[one-shot HSE06 on r2SCAN+rVV10 orbitals and geometries] vacuum-separated ZrO2 (111) slab containing 5 cation layers and constructed from the monoclinic structure (space group P21/c), with 3 NH3 taken up on each face per 49 Å² cell (remark: this method missed its lab check; sensitive to the arrangement of H; the k-mesh can miss a band edge): IE from the bulk valence band edge (two-face mean) = 5.25 eV
[r2SCAN+rVV10] slab model of the orthorhombic Pca21 HfO2 (010) surface (free-standing, 8 cation layers), polar axis c, with 2 × (O replaced by 2 F) on each face per 26 Å² cell (remark: the same calculation in HSE06 missed its lab check; the k-mesh can miss a band edge): IE from the bulk valence band edge (two-face mean) = 7.74 eV